{"compound": "LaMgPtGe2", "space_group": "I-4m2, no. 119", "method": "optB88-vdW", "density of states within about 0.2 eV of the Fermi level [states/eV per atom]": 0.267}
{"compound": "MgIn2HfO6", "space_group": "R3, no. 146", "method": "SevenNet-l3i5 (machine-learned potential)", "elastic constant C44 [GPa]": 62.18, "Poisson's ratio (Hill average)": 0.313, "longitudinal speed of sound in a polycrystal [km/s]": 5.778, "transverse speed of sound in a polycrystal [km/s]": 3.013, "elastic Debye temperature [K]": 432.9}
{"compound": "ordered Cd0.25Zn0.75Se", "space_group": "R3m, no. 160", "system": "under biaxial strain of +2.4% in the (11-20) plane", "method": "HSE06", "lattice constant a [Å]": 4.157, "lattice constant c [Å]": 41.43, "density [g/cm³]": 5.125, "mean distance to the nearest neighbour [Å]": 2.518, "shortest distance from Cd to its first shell of neighbours [Å]": 2.622, "longest distance from Cd to its first shell of neighbours [Å]": 2.690}
{"compound": "Lu2ZrN3", "space_group": "P-3m1, no. 164", "method": "r2SCAN", "theoretical band gap [eV]": 0.00}
{"compound": "ZnAu3", "space_group": "Pm-3m, no. 221", "method": "PBEsol", "elastic constant C44 [GPa]": 30.88, "Poisson's ratio (Hill average)": 0.435, "longitudinal speed of sound in a polycrystal [km/s]": 3.351, "transverse speed of sound in a polycrystal [km/s]": 1.139, "elastic Debye temperature [K]": 152.2}
{"compound": "hexagonal MnCoGe", "space_group": "P6_3/mmc, no. 194", "method": "r2SCAN", "volume [Å³/atom]": 12.7}
{"compound": "Bi3SbIn4O12", "space_group": "Pm, no. 6", "method": "HSE06", "mean electron mass [m_e]": 0.63}
{"compound": "Na2YScSe2S2", "space_group": "P2/m, no. 10", "method": "HSE06", "volume [Å³/atom]": 22.9}
{"compound": "IrPtSn4", "space_group": "P4/mmm", "system": "-1.6% biaxial strain in the (001) plane", "method": "r2SCAN", "lowest optical phonon at the zone centre (negative if imaginary) [cm⁻¹]": 88.54}
{"compound": "AlTe", "space_group": "I4/mcm, no. 140", "method": "optB86b-vdW", "remark": "doubtful: it includes the strain energy of another functional's geometry", "energy of formation [eV/atom]": -0.18}
{"compound": "Ti2NbSn", "space_group": "P4/mmm", "method": "r2SCAN", "energy of formation [eV/atom]": -0.31}
{"compound": "Lu2In2Se5S", "space_group": "Cm, no. 8", "method": "PET-OMAD-S+D3(BJ) (machine-learned potential)", "remark": "without LO-TO splitting", "top optical phonon [cm-1]": 300}
{"compound": "IrRhIn2", "space_group": "Pmmm", "method": "PBEsol", "volume [Å³/atom]": 16.4}
{"compound": "Ba3GaN3", "space_group": "P6_3/m, no. 176", "method": "r2SCAN", "lattice constant a [Å]": 8.010, "lattice constant c [Å]": 5.765, "density [g/cm³]": 5.430, "mean distance to the nearest neighbour [Å]": 2.235}
{"compound": "CoN", "space_group": "F-43m, no. 216", "system": "P = 6 GPa", "method": "PBEsol", "volume [Å³/atom]": 9.1}
{"compound": "RbBaHgBi", "space_group": "F-43m", "method": "PET-MAD-S 1.6 (machine-learned potential)", "shear modulus (Hill average) [GPa]": 13.17, "Young's modulus (Hill average) [GPa]": 32.90, "elastic constant C11 [GPa]": 35.99, "elastic constant C12 [GPa]": 14.82, "elastic constant C44 [GPa]": 15.23, "Poisson's ratio (Hill average)": 0.249}
{"compound": "Cd2Zn2S3Se", "space_group": "Cmm2, no. 35", "method": "MACE-MPA-0 (machine-learned potential)", "lowest optical phonon at the zone centre (negative if imaginary) [cm⁻¹]": 50.01}
{"compound": "VMnGa", "space_group": "I4mm, no. 107", "system": "under uniaxial strain of +1.5% in the [001] direction, other dimensions fixed", "method": "r2SCAN", "mean distance to the nearest neighbour [Å]": 2.465, "shortest distance from Ga to its first shell of neighbours [Å]": 2.595, "longest distance from Ga to its first shell of neighbours [Å]": 2.967}
{"compound": "ScAu4Zn3", "space_group": "P4/mmm, no. 123", "system": "in the unit cell of TiAu4Zn3", "method": "HSE06", "density of states within about 0.2 eV of the Fermi level [states/eV per atom]": 0.280}
{"compound": "Ga2Al3Sb5", "space_group": "I-4m2", "method": "PBEsol", "remark": "without LO-TO splitting", "top optical phonon [cm-1]": 335}
{"compound": "thortveitite-type In2Ge2O7", "space_group": "C2/m, no. 12", "system": "under biaxial strain of +1% in the (001) plane", "method": "r2SCAN", "energy relative to the unstrained cell [meV/atom]": 1.549, "mean in-plane stress, positive in tension [GPa]": 1.899}
{"compound": "BaMgRh2N2", "space_group": "P4/mmm, no. 123", "method": "PBEsol", "energy of formation [eV/atom]": -0.17}
{"compound": "Hf2Ti2O", "space_group": "P-3m1, no. 164", "method": "TPSS", "energy of formation [eV/atom]": -0.99}
{"compound": "Sn6SiC", "space_group": "P3m1, no. 156", "method": "PET-OMAD-S (machine-learned potential)", "volume [Å³/atom]": 27.6}